Calculated properties

Compound & Space group & System & Functional & Remark & Result \\
\hline
O vacancy plus F close to the interface between monoclinic-phase HfO$_2$(001) and amorphous SiO$_2$ & - & 6.2 Å deep in a-SiO$_2$, measured from interface 1 & r2SCAN & one site in one model; the same calculation in HSE06 missed its lab check & E$_t$ − E$_V$ (+1/-1, m-HfO$_2$) 3.72 eV \\
wurtzite gallium(III) nitride & #186 & nearest-neighbor P$_{\mathrm{N}}$–Ga$_{\mathrm{i}}$ pair, global-minimum configuration found for each charge state & HSE06 & not checked against measurements & relaxation volume for q = +3, E$_F$ at the VBM 28.8 Å^3; relaxation volume at charge +3, Fermi level at the bottom of the conduction band 47.1 Å^3; rate of change of the formation energy with equibiaxial tensile strain in (001), charge +3, Fermi level at the top of the valence band -605 meV/%; rate of change of the formation energy with uniaxial-stress tensile strain along [100], q = +3, Fermi energy at the valence band edge, lowest value over orientations -218 meV/%; max ∂E$_{form}$/∂ε for [100] uniaxial stress, tension positive, maximum taken over orientations, charge state q = +3, ε$_F$ = VBM -199 meV/% \\
cubic diamond (carbon) & - & migration of the vanadium interstitial, path: the lowest for long-range travel, charge +1 & r2SCAN & this method missed its lab check & lowest eigenvalue of the saddle-point elastic dipole tensor relative to the orientation-averaged ground state (positive for lattice expansion) -43.6 eV; middle eigenvalue of ΔP = P$_{saddle}$ − ⟨P$_{ground}$ state⟩, with ⟨ ⟩ the average over orientations (positive for lattice expansion) 24.5 eV; ΔP$_{max}$, largest principal elastic dipole of the transition state after subtracting the orientation-averaged ground-state dipole (positive for dilatation of the crystal) 24.5 eV \\
reaction Al(dmap)(CH3)* → Al(dmap)* + CH3* on Al/Cu-terminated θ-CuAl2(101) & - & dmap: 1-dimethylamino-2-propoxide & r²SCAN+rVV10//rev-vdW-DF2 & the same calculation in rev-vdW-DF2 missed its lab check & E$_{TS}$ − E$_{IS}$, with the adsorbed reactant as initial state 1.08 eV \\
disilicon dinitride oxide & - & Si primary knock-on atom (PKA), sinoite-type, c < b < a setting, N_3O_1 site, 200-atom supercell, 0 K, PKA direction ~3° from [010], 31° from a nearest-neighbour bond direction, impact parameter 0.9 Å to the N atom 1.5 Å ahead, one run with a 51.4 eV PKA & r²SCAN molecular dynamics & - & final N$_{vac}$(N) 0.00; final N$_{vac}$(O) 0.00; final N$_{vac}$(Si) 1; number of surviving interstitials, off-site atoms and antisites 3; number of same-species replacements 0.00; distance between the initial and final positions of the primary knock-on atom (PKA) 5.2 angstrom \\
Ru(10-10) surface carrying 17.4 adsorbed bromine atoms per nm², with no termination before adsorption & - & reaction Br(g) → Br(surface), 0.92 nm² surface cell & rev-vdW-DF2//r²SCAN+rVV10 & r2SCAN+rVV10 missed its lab check; a lower structure may exist; a rebuilt layer, which a real surface needn't reach; its electronic state is in doubt; r2SCAN+rVV10's magnetism here may be an artefact & integral reaction energy at this coverage, averaged from zero coverage -2.40 eV \\
AlI$_3$* → AlI$_2$* + I* on the Al-terminated Al$_3$Ti(110) surface with 8.6 CH$_3$/nm² preadsorbed & - & surface cell area 1.4 nm² & rev-vdW-DF2 & this method missed its lab check on clean surfaces' barriers; the layer has a lower arrangement that the search missed; the layer is metastable; only an estimate, as no saddle converged; it binds differently on the clean surface & TS energy shift, covered minus clean surface, gas-referenced 4.47 eV \\
Al1 N1 Ti2 & #194 & Be$_{\mathrm{Al}}$ & optB86b-vdW on r²SCAN geometries & not checked against measurements & Be impurity formation energy, referenced to bulk Be and bulk Al 1.24 eV \\
wurtzite GaN with 4.17% Dy on the cation sublattice & - & cell relaxed to zero stress, single Ga$_{46}$Dy$_2$N$_{48}$ SQS, all units switched together via the layered hexagonal phase & PBEsol & the same calculation in r2SCAN+rVV10 missed its lab check; real films switch at far lower fields & homogeneous-switching coercive field from the path's steepest slope, forward 37.4 MV/cm; backward-switching intrinsic E$_c$, from the steepest gradient of the energy–polarization path 37.5 MV/cm \\
BN & F-43m & Zn on B's site, charge +1, spin 1, about C3v symmetry, nucleus: B with 4 N at 1.54 to 1.57 Å, 1.54 Å from the atom with the most spin, mean of 6 alike & HSE06 & in a test radical the isotropic part was over 25% off the all-electron value & isotropic ¹¹B hyperfine coupling constant -7.00 MHz; b(¹¹B) (A∥ = a + 2b) 0.87 MHz \\
gaseous Ru(PF3)3 & - & name: tris(trifluorophosphine)ruthenium & G0W0@ωB97X-D3(BJ)//ωB97X-D3(BJ) & not checked against measurements; a ground state's spin is unsure & binding energy of occupied level 13, counted from the highest, with levels of like energy grouped 19.2 eV; binding energy of occupied level 14, counted from the highest, with levels of like energy grouped 19.2 eV; binding energy of occupied level 15, counted from the highest, with levels of like energy grouped 19.7 eV; binding energy of occupied level 16, counted from the highest, with levels of like energy grouped 22.5 eV; binding energy of occupied level 17, counted from the highest, with levels of like energy grouped 38.2 eV; binding energy of occupied level 18, counted from the highest, with levels of like energy grouped 39.7 eV \\
Cp2MoH2_ads → CpMoH2_ads + Cp_ads on Mo(110) precovered with 6.8 nm⁻² of O & - & surface cell area 1.75 nm² & rev-vdW-DF2 & this method missed its lab check on clean surfaces' barriers; an adsorbate's ring lies on the surface, and has nearly left its metal & E$_{TS}$ − E$_{IS}$, with the adsorbed reactant as initial state 0.30 eV \\
cubic yttrium(III) oxide & #206 & nearest-neighbor Ge$_{\mathrm{Y}}$–Zr$_{\mathrm{Y}}$ pair, charge +1, spin 1/2, on the Y site with 6 O at a mean 2.28 Å and the Y site with 6 O at a mean 2.28 Å, about C1 symmetry, nucleus: Y with 6 O at 2.22 to 2.37 Å, 3.81 Å from the atom with the most spin & HSE06 & this charge is never the stable one; the isotropic part lacks core polarization & ⁸⁹Y isotropic hyperfine coupling constant -7.38 MHz; ⁸⁹Y dipolar hyperfine coupling constant T (A∥ = A$_{iso}$ + 2T) -0.64 MHz \\
ZnO(10-10) (wurtzite, P6_3mc, clean surface) & - & etch step CH2F2(g) → CH2F (on 1 O and 1 Zn) + F (on 1 Zn), with the surface's Zn-O formed, and Zn-O parted (CH2F2 breaking its C-F bond), 1.34 nm² surface cell & HSE06-D3(BJ)//r²SCAN+rVV10 & not checked against measurements & E$_a$ (from the adsorbed state) 1.66 eV; energy of the transition state with respect to the infinitely separated reactants 1.10 eV; ΔE‡_rev 2.58 eV \\
amorphous GaZnO_x (Ga/Zn = 5/1) & - & O atom (bonded to 2 Ga and 1 Zn; 3.24 Å from the defect) at interstitial H (charge -1; as H on metal; nearest metals Ga at 1.5 Å, Ga at 2.5 Å, Ga at 2.8 Å, Ga at 2.9 Å and Ga at 2.9 Å) & r2SCAN & not checked against measurements; a learned potential made the glass; usually not the lowest form at this charge; includes a lasting rearrangement of the glass; without the cell's charged background, about 0.2 eV higher per unit of positive charge; with the core hole its sign may differ & O 1s XPS binding energy shift (initial-state approximation) referenced to the mean of all O sites in the defect-free film 0.07 eV; initial-state O 1s core-level shift (CLS) from the same atom's binding energy in the pristine structure 0.07 eV \\
aqueous-phase Ge–O bond scission by HF + H$_3$O⁺ in the GeO$_2$ model cluster Ge(OGeH$_3$)$_2$(OH)-OGeH$_3$ & - & 3 extra explicit H2O, [preassociated etchant] = 1 M, associative alternative to the lowest-energy path found & ωB97M-V/C-PCM//B3LYP-D4 & this method missed its lab check & Δ‡G at 25 °C (greatest increase from the reactants or any preceding local minimum) 37.8 kJ mol⁻¹ \\
baddeleyite (zirconium oxide) & - & Au$_{\mathrm{Zr}}$, charge +1, atom: Au with 6 O at 1.97 to 2.10 Å, part of the defect & r²SCAN ΔSCF & such values missed their lab check, which had only other elements; the frozen core may make Au's shifts too large; less sure, as charge may have moved towards the hole & Au 4f core-level shift with respect to Au_Zr in the -3 charge state 4.72 eV; core-hole screening contribution to the Au 4f binding-energy shift with respect to substitutional Au_Zr with charge -3 -1.16 eV \\
β-Si$_3$N$_4$(0001) functionalized with NH$_2$ at 6.0/nm² and NH at 6.0/nm² & - & band of the C-C stretch of CH2 bonded to C and Si (mixed with the rock of CH3 bonded to C; the higher in wavenumber of 2 such; one mode per cell) at the reacting site after the step N-H* + Si(nPr)(OMe)3 → N-Si(nPr)(OMe)2* + MeOH, cell area 1.5 nm² & r²SCAN+rVV10 & the product may have lower forms & avg. bond length (stretching bonds) 1.531 angstrom; Cartesian interatomic force constant along the bond 16.9 eV/Å²; relative weight of the specified vibration in the band 39 % \\
Ta(110) surface carrying 4.3 adsorbed chlorine atoms per nm², with no termination before adsorption & - & reaction 1/2 Cl2(g) → Cl(surface), 0.92 nm² surface cell & RPBE//r²SCAN+rVV10 & r2SCAN+rVV10 missed its lab check & integral reaction energy at this coverage, averaged from zero coverage -2.88 eV; interval-averaged reaction energy (coverage from 3.3/nm² to the current coverage) -2.62 eV \\
amorphous InGaO_x (In/Ga = 2/1) & - & Ga atom (neighbours O at 1.83, 1.83, 1.87 and 1.94 Å; nearest metal In at 3.20 Å), undefected host, quenched structure no. 7 & r²SCAN ΔSCF & not checked against measurements; a learned potential made the glass & ΔBE(Ga 2p) relative to the Ga mean in the defect-free film 0.06 eV \\
periclase (magnesia) & - & nearest-neighbor B$_{\mathrm{Mg}}$–Na$_{\mathrm{Mg}}$ pair, charge +1, spin 1/2, about C1 symmetry, nucleus: Mg with 6 O at 2.02 to 2.12 Å, 2.11 Å from the atom with the most spin & r²SCAN on HSE06 geometries & - & net spin within the atom's Voronoi cell 0.002 electrons \\
encounter complex in the gas-phase protolytic reaction of Hf(CH$_3$O)(NH$_2$)$_3$ with NH$_3$ yielding Hf(NH$_2$)$_4$ and CH$_3$OH & - & 2S+1 = 1 & ωB97X-D3(BJ) & - & hydrogen–oxygen distance for the bond that the reaction forms 3.05 angstrom; H-O Mayer bond order (bond formed by the reaction) 0.00 \\
clean AlN(10-10) & - & Cl atom (bonded to Al of the surface) of reacted Si2Cl6 (split into Cl4Si2 (on Al and N) and 2 × Cl (on Al)), adsorbed at a surface density of 1.08 × 10¹⁴ per cm² & HSE06 ΔSCF on r²SCAN+rVV10 geometries & not checked against measurements; other products may be lower & Cl 2p3/2 BE shift (reference: Cl attached to Si in Si$_2$Cl$_6$ vapor) -3.70 eV \\
single O vacancy near where Al$_2$O$_3$ meets the In-terminated (001) face of InP & - & 0.1 Å into the amorphous Al2O3 from interface 1, the upper cation-terminated (001) face of InP against Al2O3, total charge 0, reaction: the O vacancy + H2 → 2 H on its cations & RPBE + transition-state theory with a kT/h prefactor & one path at one site in one model; the products have a lower arrangement; not checked against measurements & common logarithm of the zero-point-corrected back-reaction rate in s⁻¹ at 125 °C 1.8; common logarithm of the zero-point-corrected back-reaction rate in s⁻¹ at 400 °C 6.6 \\